DFT results

rev-vdW-DF2 gives YRh4Si6 (space group I-42m) an average DOS within approximately ±0.4 eV of the Fermi level of 0.315 states/eV per atom.

SOGGA predicts that monoclinic FeSe2I (space group C2/m, No. 12) has an average DOS within approximately ±0.4 eV of the Fermi level of 0.909 states/eV per atom and a maximum local spin moment of 0.761 μ_B.

rSCAN predicts that monoclinic Ga4In4As6BiSb (space group Pm, No. 6) has an average DOS within approximately ±0.4 eV of the Fermi level of 0.076 states/eV per atom.

rSCAN predicts that Mn3Pb (space group P4mm) has an average DOS within approximately ±0.4 eV of the Fermi level of 0.732 states/eV per atom and a maximum local spin moment of 3.929 μ_B.

r²SCAN+SOC predicts that hexagonal SnSc3O2 (space group P63/mmc, No. 194) (applied [0001]–[1-100] shear of +2.25%) has an average DOS within approximately ±0.4 eV of the Fermi level of 0.460 states/eV per atom.

r²SCAN gives hexagonal CaBaSi4 (space group P6/mmm, No. 191) an average DOS within approximately ±0.4 eV of the Fermi level of 0.473 states/eV per atom.

GAM predicts that orthorhombic RhMnAsO (space group Pmmn, No. 59) (+−+− spin arrangement) has an average DOS within approximately ±0.4 eV of the Fermi level of 0.227 states/eV per atom, a maximum local spin moment of 4.331 μ_B and an energy difference ΔE with respect to the FM-initialised solution of -18.35 meV per Mn atom.

r²SCAN-L gives orthorhombic Al6Mn an average DOS within approximately ±0.4 eV of the Fermi level of 0.337 states/eV per atom.